Pt3In8Ga (Pm-3m); r2SCAN meta-GGA; computed band gap 0.0 eV
In3AlGaPAs4 (#5); HSE12; computed band gap 1.4 eV
ThRhSb (110) (#216), t_film = 7.0 Å; HSE06 hybrid DFT; computed band gap 0.3 eV
Pd2Te3 (10-11) (#167), t_film = 11.5 Å; MGGAC; computed band gap 0.0 eV
ordered PtS0.75Se1.25 (#6), 2D sheet, layer number N = 1; HSE12s; computed band gap 2.1 eV
MoPd12 (001) (#204), t_film = 3.7 Å; HSE06 hybrid DFT; computed band gap 0.0 eV
LaCuRhGe2 (100) (#119), t_film = 4.2 Å; DFT (PBEsol); computed band gap 0.0 eV
Bi2SbTe (10-10) (#166), t_film = 8.0 Å; r2SCAN meta-GGA; computed band gap 0.0 eV
Sc4Ir2Rh (0001) (#166), t_film = 14.6 Å; HSE12s; computed band gap 0.0 eV
LiGaSeS (#24); r2SCAN meta-GGA; computed band gap 3.2 eV
Ba3MnN3 (0001) (#176), t_film = 13.6 Å; PBEsol+DMFT; computed band gap 0.0 eV
AuSnAs (11-20) (#156), t_film = 9.8 Å; r2SCAN meta-GGA; computed band gap 0.0 eV
Pd6Zn2B (Fm-3m); r2SCAN meta-GGA; computed band gap 0.0 eV
Cs4RhO4 (010) (#12), t_film = 13.2 Å; HSE06 hybrid DFT; computed band gap 2.2 eV
MnFe3Co (#65); r2SCAN meta-GGA; computed band gap 0.0 eV
Rb2K2Mg4Bi3Sb (I4mm); r²SCAN+rVV10; computed band gap 1.0 eV
Mn2ZrGe2 (100) (#139), t_film = 7.5 Å; DFT (PBEsol); computed band gap 0.0 eV
Au3SbBi2 (Cmcm), (100) surface, 13.6 Å film; HSE06 hybrid DFT; computed band gap 0.0 eV
Sr2Ga3 (100) (#43), t_film = 7.8 Å; SG4; computed band gap 0.0 eV
CuSe2Cl (#14), 2D sheet, 3 ML; HISS+SOC; computed band gap 1.9 eV [measured: bulk CuSe2Cl (P21/c): optical gap 1.6 eV (single crystal, 298 K, spectral reflectance)]
Co3AlSi5 (100) (#15), t_film = 11.4 Å; HSEsol; computed band gap 0.0 eV
Zr2WCr2Mo (#12); r2SCAN meta-GGA; computed band gap 0.0 eV
Nb3TiC2Ge2 (11-20) (#156), t_film = 6.3 Å; HSE06 hybrid DFT; computed band gap 0.0 eV
As2OS2 (C2/m); HSE06+D3; computed band gap 2.2 eV
CaMgLa4S6 (#10); HSE06 hybrid DFT; computed band gap 0.0 eV
CsLi2Sb (100) (#59), t_film = 9.5 Å; r²SCAN+SOC; computed band gap 1.4 eV
TaCo2Al5 (I4/mmm); r2SCAN meta-GGA; computed band gap 0.0 eV
Pt2Pd (110) (#139), t_film = 7.8 Å; HSE06 hybrid DFT; computed band gap 0.0 eV
TiPdP (#62); HSE06 hybrid DFT; computed band gap 0.0 eV
SrZnAsF (P4/nmm), (100) surface, 8.1 Å film; r2SCAN meta-GGA; computed band gap 1.4 eV
La6Co2Pd (11-20) (#162), t_film = 10.4 Å; r2SCAN meta-GGA; computed band gap 0.0 eV
Ca2Pd3 (110) (#64), t_film = 9.4 Å; HSE06 hybrid DFT; computed band gap 0.0 eV